O8 Sc1 Ta2 Y1 in P2, No. 3, +2% uniaxial strain along [010] by rVV10 => calculated Eg 4.19 eV
K2PtF4 in I4/mmm by PBEsol (remark: doubtful) => DOS within ~0.2 eV of EF 0.159 states/eV per atom